Computed values

The (110) surface of Ti2NbN3 (I4/mmm) (8.6 Å film) was studied in PBE (remark: doubtful: it includes the strain energy of another functional's geometry), where its surface formation energy equals 1.10 J m⁻².

A (11-20)-oriented surface of In2BPSb2 (#156) (film 6.3 angstroms in thickness) was studied in r2SCAN+SOC (remark: doubtful: it includes the strain energy of another functional's geometry), where its surface formation energy equals 0.36 J m⁻².